First-principles data

At the DFT (PBEsol) level, Ir3Co4Ni in P4mm (remark: doubtful: differences from other cells or methods may come from unequal k-meshes, smearings or other settings) shows an E_MAE (easy axis > 0) of -0.242 meV per atom and a magnetocrystalline anisotropy energy density (positive for an easy axis) of -3.284 MJ/m³.
According to MVS, HfV2C2 in R-3m (+3% uniaxial strain along [11-20], other dimensions held) has a density of states within about 0.2 eV of the Fermi energy of 0.412 states/eV per atom.
At the DFT (PBEsol) level, KLaBr4 in P4/mmm shows a C33 of 33.89 GPa, a C44 of 6.83 GPa, a Poisson's ratio (Hill) of 0.305, a polycrystalline longitudinal elastic wave velocity v_l of 3.130 km/s, a polycrystalline transverse sound velocity of 1.659 km/s and an elastic-constant Debye temperature T_D of 172.1 K.
According to DFT (PBEsol), NiTi2Te4 in C2/m has a lowest zone-center optical phonon frequency (negative if imaginary) of 77.01 1/cm.
At the hybrid DFT (HSE06) level, Ti2NbTe4 in C2/m (+2.25% biaxial strain in the (001) plane) shows a calculated electronic band gap of 0.00 eV.
According to BLYP, TaMn2P2 in I4/mmm has a density of states within about 0.2 eV of the Fermi energy of 0.974 states/eV per atom.
According to SevenNet-l3i5 (machine-learned potential), samarium oxide chloride in R-3m has a formation enthalpy of -3.08 eV/atom. In experiments on SmOCl (P4/nmm), the formation enthalpy is -992 kJ/mol (298 K).
At the r2SCAN-L level, ZrRh6Ga in P4/mmm shows a density of states within about 0.2 eV of the Fermi energy of 0.794 states/eV per atom.